DFT results

| crystal | space group | case | functional | remark | result |
|---|---|---|---|---|---|
| SrCa2YSe4 | P2/m | neutral Ca-on-Y antisite, 32-atom cell | r2SCAN | - | density of states N(E) averaged over approximately E_F ± 0.4 eV 0.235 states/eV per atom |
| IrAu₈ | I4/mmm | Cu_Au (next to 11 Au and 1 Ir), 6.25% Cu | r²SCAN+D3(BJ)-ATM+SOC | - | density of states N(E) averaged over approximately E_F ± 0.4 eV 0.524 states/eV per atom |
| TiRhCu | I4mm | - | HSE06 | - | density of states N(E) averaged over approximately E_F ± 0.4 eV 0.253 states/eV per atom |
| HfTi₃N₄ | Pmmm | - | LAK | - | density of states N(E) averaged over approximately E_F ± 0.4 eV 0.385 states/eV per atom |
| CoPd₅As | P4/mmm | - | optPBE-vdW | - | density of states N(E) averaged over approximately E_F ± 0.4 eV 0.744 states/eV per atom; largest atomic spin magnetic moment 2.136 Bohr magnetons |
| In₃B₂P₂As₃ | Cm | - | r²SCAN+D3(BJ)-ATM | - | density of states N(E) averaged over approximately E_F ± 0.4 eV 0.043 states/eV per atom |
| ScZrSi | P4/nmm | neutral Oᵢ, 24-atom cell | vdW-DF-C09 | - | density of states N(E) averaged over approximately E_F ± 0.4 eV 0.719 states/eV per atom |
| Ga₄N₂AsSb | P-4m2 | P_Sb, 1 in 4 | r2SCAN | doubtful | density of states N(E) averaged over approximately E_F ± 0.4 eV 0.114 states/eV per atom |
| YRu₂Ga₂B | P4/mmm | Cu_Ru, 1 in 8 | HSE06 | - | density of states N(E) averaged over approximately E_F ± 0.4 eV 0.294 states/eV per atom |
| WPt₂ | Immm | - | HSE06 | - | density of states N(E) averaged over approximately E_F ± 0.4 eV 0.414 states/eV per atom |
| Y6Li2Cu10Sn3Ge9 | P2 | far pair | PBEsol | - | density of states N(E) averaged over approximately E_F ± 0.4 eV 0.323 states/eV per atom; E_int of the pair (< 0 for attraction) -0.022 eV |
| LaYRh2Ge4 | C2/m | - | BEEF-vdW | - | density of states N(E) averaged over approximately E_F ± 0.4 eV 0.451 states/eV per atom |
| Cu₂In₃ | P-3m1 | Sn_In (11-fold site), 1 in 18 | r2SCAN | - | density of states N(E) averaged over approximately E_F ± 0.4 eV 0.328 states/eV per atom |
| Sc3S4 | P-1 | Cl substituting for S (4-fold site), 1 in 16 | HSE06 | - | density of states N(E) averaged over approximately E_F ± 0.4 eV 0.274 states/eV per atom |
| mitrofanovite Pt₃Te₄ | - | - | PBEsol | - | density of states N(E) averaged over approximately E_F ± 0.4 eV 0.339 states/eV per atom |
| Y₄SiGeS₂ | I-4m2 | P_Ge, 1 in 4 | PBEsol | - | density of states N(E) averaged over approximately E_F ± 0.4 eV 0.220 states/eV per atom |
| VPd₃Au₁₂ | P4/mmm | - | PBEsol | - | density of states N(E) averaged over approximately E_F ± 0.4 eV 0.536 states/eV per atom; spin polarization near E_F 27.42 %; largest atomic spin magnetic moment 2.303 Bohr magnetons |
| Nb3Zn | Pm-3n | neutral Zn vacancy, 32-atom cell | HSE06 | - | density of states N(E) averaged over approximately E_F ± 0.4 eV 0.985 states/eV per atom |
| YIrZn | P31m | Sc_Y, 1 in 9 | optPBE-vdW | - | density of states N(E) averaged over approximately E_F ± 0.4 eV 0.472 states/eV per atom |
| Sc3AsTe2 | C2/c | neutral Te-on-Sc antisite (site 2 of 2), 36-atom cell | r²SCAN+rVV10+SOC | - | density of states N(E) averaged over approximately E_F ± 0.4 eV 0.470 states/eV per atom |
| Sr₅Ag₃ | Fmmm | neutral Agᵢ, 32-atom cell | r²SCAN+D3(BJ) | - | density of states N(E) averaged over approximately E_F ± 0.4 eV 0.662 states/eV per atom |
| BiSbAs₂ | R3m | S_As (next to 3 Sb), 1 in 14 | r²SCAN+D3(BJ) | - | density of states N(E) averaged over approximately E_F ± 0.4 eV 0.266 states/eV per atom |
| Y₂Fe₃RuAs₂P₂ | C2 | - | HISS+SOC | - | density of states N(E) averaged over approximately E_F ± 0.4 eV 0.231 states/eV per atom; formation energy referenced to the I4mm phases of YRu₂AsP and YFe₂AsP 10.88 meV/atom |
| La₃Y₂Sn₃ | P6₃/mcm | neutral Vac_Sn, 32-atom cell | r2SCAN | - | density of states N(E) averaged over approximately E_F ± 0.4 eV 0.969 states/eV per atom |